First-principles data

Formula, Space group, Case, Functional, Remark, Result
Si(110) surface capped with one H per outermost atom and then modified by adding HF at an areal density of 0.8 nm⁻², -, "recoil ejection of SiHF from the surface, COM kick to SiHF along the outward normal, 2 Si-Si bonds to slab, group's Si at depth 1.45 Å from topmost atom, A_cell = 1.25 nm², T = 0 K", r2SCAN molecular dynamics, this method missed its lab check on differences between elements' cohesive energies; the threshold for a recoil of one of its atoms alone could be quite different, threshold recoil energy Eth 6.39 eV; recoil threshold in units of the frozen-atom removal energy 1.35
monoclinic HfO2, P21/c, "W on Hf's site next to interstitial H, charge 0, spin 1/2, about C1 symmetry, nucleus: W with 1 H at 1.64 Å and 7 O at 2.01 to 2.23 Å, part of the defect and with the most spin", DD-PBE0 on HSE06 geometries, "transition-metal guests' couplings missed their lab check; much of the isotropic part may be the PAW potential's error; the PAW potential made test molecules' isotropic parts too large; the orbital term is left out, and may be large; the isotropic part lacks core polarization", isotropic hyperfine parameter a for ¹⁸³W -235 MHz
TiSi2, Cmcm, "interstitial P, most stable site, P taken from PH3 with release of H2", r2SCAN+rVV10 on rescaled r2SCAN geometries, "not checked against measurements; the lowest interstitial has a host atom off its site, which may take a high barrier to reach; in the undisturbed crystal it would dissolve less, bind to vacancies more strongly and perhaps move faster", energy of solution ΔE_sol (ZPE not included) 4.33 eV; energy of dissolution (r2SCAN ZPVE included) 4.14 eV
"GaN(10-10), with one NH2 on each top Ga and one H on each top N", -, "surface N atom (bonded to 3 H and Ga; donating an H bond to Cl, donating an H bond to N; 0.1 Å above the adsorbate-free surface's top heavy atom) beside reacted HCl (split into Cl (with no bond to the surface) and H (on N)), coverage 1.01 per nm²", PBEsol ΔSCF on r2SCAN+rVV10 geometries, "its lab check passed, but had no case like this; other products may be lower", "N 1s BE (vs. E_vac of the adsorbate-free surface, one-point calibration to experiment) 404.02 eV; N 1s binding energy shift relative to the substrate peak 2.79 eV"
NaCl-type MgO with 2 Be substituted for Mg per 16 formula units, -, "single SQS, (111) film under -2% biaxial strain, space group P1, pseudocubic axes a ≤ b ≤ c", DFT-LDA, the same calculation in r2SCAN+rVV10 missed its lab check; r2SCAN+rVV10 missed a lab check of how strain shifts anatase's soft mode, wavenumber of the soft transverse optical phonon polarised along c 491 cm^-1
2H-tungsten(IV) selenide, -, "Ta–O complex (Ta_{W}–O_{Se}), 2H stacking, cell parameters taken from experiment, defect charge -1", DFT (r2SCAN), -, mean QTAIM charge q(W) of 2 atoms 2.4 Å from the centre of the defect 1.25 e; net atomic charge from Bader analysis for one Se atom 2.5 Å from the center of the defect -0.61 e; mean QTAIM charge q(Se) of 2 atoms 2.8 Å from the centre of the defect -0.65 e; mean QTAIM charge q(Se) of 2 atoms 3.4 Å from the centre of the defect -0.64 e; mean QTAIM charge q(W) of 2 atoms 3.5 Å from the centre of the defect 1.07 e; mean QTAIM charge q(Se) of 2 atoms 3.5 Å from the centre of the defect -0.57 e
the aqueous cleavage of the Si-N bond of Si(NHSiH3)(OH)2-NHSiH3 (a cluster model of silicon nitride) by HF2⁻ with NH4⁺, -, "3 further explicit waters, etchant at 1 mol/L, its parts already together, associative path", PBE0-D3(BJ)/SMD//B3LYP-D4, this method missed its lab check; ωB97M-V's Si-N barriers are far below those from measured etch rates, "overall free-energy barrier ΔG‡ (25 °C, largest climb from the reactants or any earlier minimum) 50.9 kJ/mol; decadic logarithm of the Eyring–Polanyi rate per bond in s⁻¹ at 25 °C with the pre-formed etchant complex at 1 mol dm⁻³ 3.9"
C2/m β-Ga₂O₃ with 4.17% Se-for-Ga substitution (1.6×10²¹ dopants per cm³), -, "neutral dopant in a periodic supercell, site coordinated by 4 O, undoped r2SCAN lattice parameters, Cs site symmetry, without SOC", DFT (r2SCAN), "not checked against measurements; another form is close in energy, and other methods may prefer it", "calculated centroid of the minority-spin Se p-derived in-gap level, measured from the valence band maximum 3.12 eV; calculated lower band edge of the minority-spin Se p defect band within the gap, above EV 3.07 eV; calculated top of the spin-minority Se p states within the gap relative to the valence band maximum 3.15 eV; fractional occupation of the minority-spin Se p level within the gap 0.0 %; share on Se of the minority-spin Se p level in the gap 53 %"
hydroxyl-covered β-Ga₂O₃(010) surface bearing 5.8 terminal and 5.8 bridging OH groups nm⁻², -, "reaction OH* + MeOH → OMe* + H2O (surface group's replacement), 1.37 nm² surface cell", r2SCAN+rVV10, -, "zero-point vibrational energy (ZPVE) correction to the barrier height, measured from the adsorbed state -0.11 eV; zero-point vibrational energy (ZPVE) correction to the TS energy, relative to the separated reactants -0.03 eV; change in the pre-reaction adsorption energy on including ZPE 0.08 eV; zero-point energy correction to the reaction energy from the separated reactants to the separated products -0.05 eV"
anatase titanium(IV) oxide, -, "missing Ti atom (V_{Ti}), total spin moment of 0 μB in the -2 charge state and 1 μB in the -3 charge state, with a metastable structure in the -2 charge state", HISS, "one charge is never the lowest (negative U); a lower electronic state was found; one vibration describes it poorly; the carrier changes its orbital on the way; such barriers missed their lab check, and real ones can be far lower", classical electron capture barrier at charge -2 from the configuration coordinate diagram 0.61 eV
gaseous RuI2(CO)4, -, name: tetracarbonyldiiodoruthenium, binary-encounter-Bethe (BEB) theory on G0W0 levels//ωB97X-D3(BJ), not checked against measurements, total electron-impact ionization cross section at 70 eV 27.9 Å²; total electron-impact ionization cross section at 100 eV 27.0 Å²; total electron-impact ionization cross section at 200 eV 21.5 Å²; total electron-impact ionization cross section at 500 eV 12.7 Å²; total electron-impact ionization cross section at 1000 eV 7.74 Å²
the aqueous cleavage of the Si-O bond of Si(OH)3-OSiH3 (a cluster model of SiO2) by H3PO4, -, "no further explicit waters, etchant at 1 mol/L, associative path", DLPNO-CCSD(T)/CBS//B3LYP-D4 plus ωB97M-V/SMD solvation, this method missed its lab check; the change with temperature is unreliable, per-bond log10 TST rate (rate in s⁻¹) for 1 M etchant at T = 80 °C -1.3; per-bond log10 TST rate (rate in s⁻¹) for 1 M etchant at T = 160 °C -0.5